{"compound": "N_O + H near the interface of amorphous SiO₂ on amorphous InGaZnO₄", "system": "distance from interface 1 into the amorphous InGaZnO₄: 1.3 Å", "method": "TASK", "remark": "one site in one model; one charge is only metastable; the glass itself may hold the carrier; the passivant doesn't stay bonded at the defect; includes a wider rearrangement of the stack; an unsure charge correction; its depth differs with its charge; the same calculation in HSE06 missed its lab check", "Fermi level above the amorphous InGaZnO₄ VBM at which charge states +3 and +2 have equal formation energy [eV]": -0.02}